First-principles data

P on Si's site with added H near the interface of nitrided SiO2 on 4H-SiC(11-20) (2.2 Å into the 4H-SiC from interface 1) was studied in r²SCAN (remark: one site in one model; shallow levels aren't counted; its depth differs with its charge), where its favoured charge state with the Fermi energy at the 4H-SiC VBM equals 2 e and its stable charge state for E_F at the 4H-SiC conduction band minimum equals 0.00 e.